Calculated properties

Task: estimate the BLYP result for the (001) surface of Cs3H2F (Immm) (6.5 Å film).
Answer: γ$_{surf}$ 0.23 J/m^2

Q: What does HSE06 hybrid DFT give for a (100)-oriented surface of NiP$_{3}$W$_{2}$ (C2/m) (18.2 Å film) (remark: doubtful: it includes the strain energy of another functional's geometry)?
A: The γ$_{surf}$ is 2.17 J/m^2.

Task: estimate the EAM (force field) result for a (10$\bar{1}$1)-oriented surface of Co$_{4}$Fe (P$\bar{3}$m1) (8.5 Å film).
Answer: γ$_{surf}$ 2.12 J/m^2

Task: estimate the HISS result for a (10$\bar{1}$1)-oriented surface of HfSn$_{4}$Ti$_{6}$ (R$\bar{3}$m) (14.3 Å film) (remark: doubtful: it includes the strain energy of another functional's geometry).
Answer: γ$_{surf}$ 1.81 J/m^2

Task: estimate the BEEF-vdW result for a (0001)-oriented surface of Cu$_{2}$Ir$_{3}$ (R$\bar{3}$m) (10.7 Å film) (remark: doubtful: it includes the strain energy of another functional's geometry).
Answer: γ$_{surf}$ 2.18 J/m^2

Q: What does PET-OMat-S (machine-learned potential) give for a (010)-oriented surface of ordered NbNiGe$_{0.5}$Si$_{0.5}$ (Pmc2$_{1}$) (7.1 Å film)?
A: The γ$_{surf}$ is 2.12 J/m^2.

Task: estimate the GGA-PBEsol result for a (10$\bar{1}$1)-oriented surface of Co$_{2}$Sb$_{3}$ (R$\bar{3}$c) (7.9 Å film).
Answer: γ$_{surf}$ 1.28 J/m^2

Q: What does HSE06 hybrid DFT give for a (010)-oriented surface of Br$_{5}$Ca$_{4}$P (C2/m) (4.2 Å film)?
A: The γ$_{surf}$ is 0.37 J/m^2.

Task: estimate the HSE06 hybrid DFT result for a (001)-oriented surface of Au$_{2}$Nb (Cmcm) (12.0 Å film) (remark: doubtful: it includes the strain energy of another functional's geometry).
Answer: γ$_{surf}$ 1.15 J/m^2

Task: estimate the HSE06 hybrid DFT result for a (100)-oriented surface of Au$_{5}$MgSr (I$\bar{4}$m2) (10.7 Å film) (remark: doubtful: it includes the strain energy of another functional's geometry).
Answer: γ$_{surf}$ 0.90 J/m^2

Task: estimate the r2SCAN+rVV10 result for a (10$\bar{1}$0)-oriented surface of Ag$_{3}$As$_{2}$Ca$_{3}$Sb (P$\bar{6}$2m) (6.2 Å film).
Answer: γ$_{surf}$ 1.16 J/m^2

Q: What does HSE12 give for a (10$\bar{1}$1)-oriented surface of Ag$_{7}$In$_{6}$ (R$\bar{3}$m) (14.4 Å film) (remark: doubtful: it includes the strain energy of another functional's geometry)?
A: The γ$_{surf}$ is 0.55 J/m^2.